When In₅AlNi₂Ru₄ (space group I4/mmm) is calculated with MACE-MPA-0 (machine-learned potential), the bulk modulus B is 143 GPa.

When Ag₄CuRh (space group Pmmm) is calculated with SevenNet-0 (machine-learned potential), the bulk modulus B is 97 GPa.

When Mg₃RbCsSiAs₄ (space group P2) is calculated with PET-OMat-S (machine-learned potential), the bulk modulus B is 20 GPa.

When Hg3ZnSe3Te (space group R3m) is calculated with PET-OMAD-S (machine-learned potential), the bulk modulus B is 49 GPa.

We ran PBEsol+D3 on AsPTe₃ (space group P2/m) and found that its bulk modulus B is 49 GPa.

We ran DFT (PBEsol) on AgY₅ (space group P4/mmm) and found that its bulk modulus B is 48 GPa.

When PbAl₂BaO₆ (space group R3̄) is calculated with DFT (PBEsol), the bulk modulus B is 103 GPa.

When ZrNH (space group F4̄3m) is calculated with AFQMC, the bulk modulus B is 206 GPa.

We ran PET-OMat-S+D3(BJ) (machine-learned potential) on Al₆As₅N (space group P31m) and found that its bulk modulus B is 85 GPa.

When MgTlSb (space group P4/nmm) is calculated with DFT (PBEsol), the bulk modulus B is 34 GPa.

When PdNiSn4 (space group R-3m) is calculated with PET-OMat-S (machine-learned potential), the bulk modulus B is 74 GPa.

We ran DFT (PBEsol) on Ca₃AsIBr₂ (space group P4/mmm) and found that its bulk modulus B is 36 GPa.

We ran LDA+U on PdV₂SrSe₈ (space group P3̄) and found that its bulk modulus B is 48 GPa.

When Rh₂LaAsP (space group I4mm) is calculated with SevenNet-0 (machine-learned potential) (remark: doubtful: it relaxed to a cell whose proportions differ from the given one's by over 8%), the bulk modulus B is 106 GPa.

When Pt8NiAg (space group P2/m) is calculated with DFT (PBEsol), the bulk modulus B is 259 GPa.

When Sc2TiNb3Mo3Ga3 (space group Cmm2) is calculated with PET-OMAD-S (machine-learned potential), the bulk modulus B is 135 GPa.

We ran PET-MAD-S 1.6 (machine-learned potential) on CdZr₃Rh₂ (space group Fmmm) (remark: doubtful: it relaxed to a cell whose proportions differ from the given one's by over 8%) and found that its bulk modulus B is 117 GPa.

We ran DFT (PBEsol) on MoW3Ir2Ni2 (space group Fmm2) and found that its bulk modulus B is 317 GPa.

We ran DFT (PBEsol) on Al₆AuSi₂ (space group P6̄2m) and found that its bulk modulus B is 95 GPa.

When SrBaAs₂ (space group P6̄m2) is calculated with DFT (PBEsol), the bulk modulus B is 39 GPa.

We ran PET-OMAD-S+D3(BJ) (machine-learned potential) on ZnCdMg₂S₄ (space group Amm2) and found that its bulk modulus B is 65 GPa.

We ran PET-OMat-S (machine-learned potential) on CuHg2GaTeS3 (space group Cm) and found that its bulk modulus B is 52 GPa.

When Al₄Ni₂ScY (space group Amm2) is calculated with DFT (PBEsol), the bulk modulus B is 105 GPa.

We ran DFT (PBEsol) on Ga₂B₂As₂PSb (space group P2) and found that its bulk modulus B is 92 GPa.